Simulation summary

Formula  Method  Spacing [Å]
Zn (0001)/diamond-structured C (111)  r2SCAN+rVV10  2.65
Sn (100)/Hf-terminated SrHfO3 (010)  r2SCAN+rVV10  2.35
CuZn(110) on LaAlO3(11−20) (rhombohedral perovskite structure)  r2SCAN+rVV10  2.27
Re (0001)/β-silicon nitride-structured Si3N4 (10−10)  r2SCAN+rVV10  2.04
TiN (001)/CaCO3 (10−14)  r2SCAN+rVV10  2.12
Ni (111)/layered boron nitride-structured BN (0001)  r2SCAN+rVV10  3.18
Rh(111) on Nb2C(0001) (anti-CdI2 structure)  r2SCAN+rVV10  2.18
Ta (110)/Ta-terminated tungsten carbide-structured TaN (10−12)  r2SCAN+rVV10  2.14
Nb (110)/NbB (111)  r2SCAN+rVV10  1.87
Au (111)/La2SiO5 (−101)  r2SCAN+rVV10  2.17
Pt3Sn (111)/SrSnO3 (001)  r2SCAN+rVV10  1.89
Bi(0001) on ZrO2(001) (baddeleyite structure)  r2SCAN+rVV10  2.28
Fe (110)/corundum-structured Ga2O3 (11−20)  r2SCAN+rVV10  1.63
Rh (001)/N-terminated ε-TaN-structured TaN (11−21)  r2SCAN+rVV10  1.56
Pd(111) on YVO4(100) (zircon structure)  r2SCAN+rVV10  1.96
Fe (110)/Li3PO4 (110)  r2SCAN+rVV10  2.11